Computed values

Mg-Ti co-doped wurtzite GaN with 8.33% Mg and 8.33% Ti on the cation sites, (0001) film, ε_xx = ε_yy = +2%, single SQS cell (Ga40Mg4Ti4N48) | r2SCAN (remark: not checked against measurements) | square of the thickness-mode electromechanical coupling factor k_t 4.7 %